crystal  symmetry  case  functional  remark  result
VSn₂Se₆  C2/m, no. 12  atomically thin sheet, layer count 2  HSE06+D3(BJ)  doubtful: the cells may differ in a second way, such as a distortion that only some of them made, so their differences needn't come from the stated change  calculated E_gap 0.28 eV
TiGaAl  I4₁/amd, no. 141  (001)-oriented surface, d_slab = 12.0 Å  r2SCAN  -  specific surface energy 1.75 J m-2
TaFe₄Al₃  P4/mmm, no. 123  neutral Ta on the Al site (TaAl) (next to 5 Al, 8 Fe and 1 Ta), supercell size: 32 atoms  PBEsol  -  average DOS within approximately ±0.4 eV of the Fermi level 0.710 states/eV per atom; spin polarization P close to the Fermi level -38.69 %; cell spin magnetic moment 4.046 μ_B; largest local spin magnetic moment μ_spin 0.735 μ_B
orthorhombic CuGeO₃  -  -  TM  -  net spin moment 0.20 μB per atom
W₂ReO₉  Cmmm, no. 65  -  AM05  -  average DOS within approximately ±0.4 eV of the Fermi level 0.152 states/eV per atom
ordered Ga₀.₈Al₀.₂As₀.₂Sb₀.₈  Cm, no. 8  neutral Ga vacancy defect (VGa) (site 2 of 4), supercell size: 30 atoms  r2SCAN  -  mean outward NN displacement Δr around the defect -0.240 angstrom; largest displacement magnitude among host-lattice atoms 0.276 angstrom
MgCuP  P6̄2m, no. 189  (101̄0)-oriented surface, d_slab = 5.4 Å  r2SCAN+rVV10  -  work function φ 3.63 eV
FeCo₅  -  (010)-oriented slab, thickness ≈ 10 Å  vdW-DF2  -  calculated E_gap 0.00 eV